Calculations on a sheet of Ge2SeTe (+6% biaxial strain in its plane) with rev-vdW-DF2 yield a theoretical min. direct gap of 1.048 eV.